DFT results

vdW-DF-C09 gives the (110) half-Heusler TiNiSb surface (thickness t = 10.4 Å) (remark: doubtful: it includes the strain energy of another functional's geometry) a surface energy per unit area of 1.5 J m⁻². r2SCAN gives the (11-20) hexagonal TbPtP surface in P-6m2, hexagonal (thickness t = 4.1 Å) a surface energy per unit area of 1.4 J m⁻². HSE06 gives the (110) monoclinic Rh₃Cu₇ surface in C2/m, monoclinic (thickness t = 3.5 Å) (remark: doubtful: it includes the strain energy of another functional's geometry) a surface energy per unit area of 1.8 J m⁻². HSE06 predicts that the (100) monoclinic Hf₂PdSi₂ surface in C2/m, monoclinic (thickness t = 4.5 Å) (remark: doubtful: it includes the strain energy of another functional's geometry) has a surface energy per unit area of 2.2 J m⁻². HSEsol gives the (100) monoclinic Ti₂CoIn surface in C2/m, monoclinic (thickness t = 18.5 Å) (remark: doubtful: it includes the strain energy of another functional's geometry) a surface energy per unit area of 1.8 J m⁻². OFR2 gives the (100) orthorhombic Zr₃CoGe₂ surface in Pnma, orthorhombic (thickness t = 10.6 Å) (remark: doubtful: it includes the strain energy of another functional's geometry) a surface energy per unit area of 1.7 J m⁻². HSE06 predicts that the (001) monoclinic MnPd₁₀ surface in C2/m, monoclinic (thickness t = 11.8 Å) (remark: doubtful: it includes the strain energy of another functional's geometry) has a surface energy per unit area of 1.6 J m⁻². EAM (force field) gives the (11-20) surface of CoPd2Ni in R3m (6.6 Å film) a surface energy per unit area of 1.8 J m⁻². PBEsol gives the (11-20) surface of Y2AuCuSi2 in P-6m2 (6.3 Å film) a surface energy per unit area of 1.7 J m⁻². HSE06 predicts that the (11-20) surface of CrAlF6 in R-3 (7.4 Å film) has a surface energy per unit area of 0.9 J m⁻². HSE12 predicts that the (10-10) hexagonal Ta₂Ni₃Ge surface in P6₃/mmc, hexagonal (thickness t = 12.6 Å) (remark: doubtful: it includes the strain energy of another functional's geometry) has a surface energy per unit area of 2.6 J m⁻². MS-PBEl predicts that the (110) orthorhombic HfTi₂Se surface in Cmcm, orthorhombic (thickness t = 9.9 Å) (remark: doubtful: it includes the strain energy of another functional's geometry) has a surface energy per unit area of 1.9 J m⁻². MS-PBEl gives the (100) surface of CrB-type LaGa in Cmcm (6.7 Å film) (remark: doubtful: it includes the strain energy of another functional's geometry) a surface energy per unit area of 1.0 J m⁻². r2SCAN+D3(BJ) predicts that the (110) tetragonal BeHgS₂ surface in I-42d, tetragonal (thickness t = 7.7 Å) (remark: doubtful: it includes the strain energy of another functional's geometry) has a surface energy per unit area of 0.6 J m⁻². HSE06 gives the (010) monoclinic Cs₂BaI₄ surface in C2/m, monoclinic (thickness t = 10.1 Å) a surface energy per unit area of 0.2 J m⁻². r2SCAN+D3(BJ)-ATM gives the (10-11) ilmenite-type ZnSnO₃ surface (thickness t = 13.1 Å) a surface energy per unit area of 2.0 J m⁻². r2SCAN gives the (11-20) surface of PtSbSe in P3m1 (15.5 Å film) a surface energy per unit area of 0.8 J m⁻². r2SCAN gives the (100) surface of CaZrP in P4/nmm (10.2 Å film) a surface energy per unit area of 1.3 J m⁻². PET-OMAD-S (machine-learned potential) predicts that the (110) tetragonal Nb₅Ru₃ surface in P4/mmm, tetragonal (thickness t = 11.2 Å) has a surface energy per unit area of 2.2 J m⁻². PET-OMat-S (machine-learned potential) predicts that the (10-10) rhombohedral Co₄ZnGa₃ surface in R-3m, rhombohedral (thickness t = 5.8 Å) has a surface energy per unit area of 1.9 J m⁻². r2SCAN+rVV10 gives the (110) tetragonal WMo₂Cr surface in P4mm, tetragonal (thickness t = 4.3 Å) a surface energy per unit area of 3.4 J m⁻². HSE06 predicts that the (100) orthorhombic Y₂Ge₅ surface in Pmmn, orthorhombic (thickness t = 3.9 Å) (remark: doubtful: it includes the strain energy of another functional's geometry) has a surface energy per unit area of 0.9 J m⁻². LDA gives the (101) tetragonal Ba₂Zn surface in I4/mcm, tetragonal (thickness t = 11.0 Å) a surface energy per unit area of 0.8 J m⁻². r2SCAN+SOC gives the (010) orthorhombic Sc₃Rh surface in Pnma, orthorhombic (thickness t = 8.4 Å) (remark: doubtful: it includes the strain energy of another functional's geometry) a surface energy per unit area of 1.4 J m⁻².